DFT results

PET-OMAD-S (machine-learned potential) run on GaAl3N3As in P3m1, -2.4% biaxial strain in the (0001) plane, other dimensions held (remark: without LO-TO splitting) finished: highest-frequency Γ mode without LO–TO splitting = 727 1/cm